First-principles data

Formula  Space group  System  experiment  Theory  Remark  Enthalpy of formation [eV atom⁻¹]
InAl3As2Sb2  Pmm2  -  -  PET-MAD-S 1.6 (machine-learned potential)  -  -0.36
CdZn3O4  Pm  -  -  AM05  -  -1.30
tetragonal Ag2 Na1 S4 Sb1  No. 121  -  -  DFT (LDA)  -  -0.38
orthorhombic Ge1 Ni1 Pt1 Si1  No. 31  -  -  DFT-PBEsol  -  -0.53
orthorhombic Br2 O11 Te6  No. 63  -  -  r2SCAN+D3(BJ)  -  -1.05
monoclinic Ga₂S₃  No. 9  -  formation enthalpy -122.8 kcal/mol (298 K)  DFT (LDA)  doubtful: it includes the strain energy of another functional's geometry  -0.73
EuSrAsI  R3m  -  -  PET-OMat-S (machine-learned potential)  -  -1.49
MgSn3O4  P21/m  -  -  DFT-PBE  doubtful: it includes the strain energy of another functional's geometry  -1.52
monoclinic Al1 Ga1 In8 Sb10  No. 8  -  -  MACE-MPA-0+D3(BJ) (machine-learned potential)  -  -0.05
chalcopyrite MgGeP₂  -  -  -  MACE-MPA-0+D3(BJ) (machine-learned potential)  -  -0.30
TiNbGe4  F222  -  -  SevenNet-0 (machine-learned potential)  -  -0.43
orthorhombic Co2 Ge1 Pt1 Si2 Ti3  No. 38  -  -  PET-OMat-S (machine-learned potential)  -  -0.78
K4Ta3NbS12  R3m  -  -  MS2  -  -1.02
orthorhombic C3 Ge2 Si4 Sn1  No. 44  -  -  PET-OMAD-S (machine-learned potential)  -  0.30
cubic Ga3 In1 Sb4  No. 215  -  -  MACE-MPA-0 (machine-learned potential)  -  -0.14
CsCl-type CsH  No. 221  -  CsH (Fm-3m): formation enthalpy -12 kcal/mol (298 K)  DFT-PBEsol  doubtful: it includes the strain energy of another functional's geometry  -0.18
cubic Al2 Co1 Ru1  No. 225  -  -  DFT-PBEsol  -  -0.64
trigonal Al1 N2 Sc1  No. 156  -  -  PET-OMat-S (machine-learned potential)  -  -1.49
Al5P3As2  R3m  -  -  MACE-MPA-0 (machine-learned potential)  -  -0.57
NbTa2O6  P-3m1  -  -  DFT-PBE  -  -2.30
HfNbTi2O8  P422  -  -  AM05  doubtful: it includes the strain energy of another functional's geometry  -3.05
SnSi5Ge6  Pm  -  -  DFT-r2SCAN  -  0.05
rhombohedral In1 Sb1 Se1 Te2  No. 160  ultrathin sheet, 1 layer  -  rVV10+SOC  doubtful: it includes the strain energy of another functional's geometry  -0.13
monoclinic Mo2 S5 Ta2 Te3  No. 8  -  -  PBE+D3(BJ)  -  -0.77
orthorhombic Ge2 Zr1  No. 63  -  -  DFT-PBE  doubtful: it includes the strain energy of another functional's geometry  -0.60
BiSbSeTe2  R3m  -  -  DFT (LDA)  doubtful: it includes the strain energy of another functional's geometry  -0.22
rhombohedral Ge1 I2 La1 Y1  No. 160  -  -  DFT-r2SCAN  doubtful: it includes the strain energy of another functional's geometry  -1.56
monoclinic Cd1 Hg3 Mg2 S6  No. 8  -  -  SCAN  doubtful: it includes the strain energy of another functional's geometry  -0.76
K2NiF4-type Ba₂PbO₄  -  -  -  DFT-PBE  -  -1.97
IrPtSi2  Pmn21  -  -  PET-OMat-S (machine-learned potential)  -  -0.73
InAlAsSb  P3m1  -  -  DFT-r2SCAN  -  -0.35
monoclinic S1 Sb4 Se1 Te4  No. 6  -  -  PBE+D3(BJ)  -  -0.16